DFT results

Within r2SCAN, Al3NbMo4 (P4/mmm) (-1.5% biaxial strain in the (100) plane) is found to have a N(E) within ~0.2 eV of E_F of 0.553 states/eV per atom, a strain energy E_s of 10.06 meV/atom and a mean in-plane stress (negative in compression) of -6.696 GPa.
Within HSE06, B2 VRu (uniaxially strained by -1.2% along [111]) is found to have a N(E) within ~0.2 eV of E_F of 1.165 states/eV per atom, an average electron speed at the Fermi level of 4.061 10⁵ m/s, a strain energy E_s of 0.448 meV/atom and a uniaxial stress (+ tensile, − compressive) of -2.067 GPa.